First-principles data

formula & space group & functional & volume [Å³ per atom] \\
\hline
V2Tc & Cmmm & r2SCAN meta-GGA & 13 \\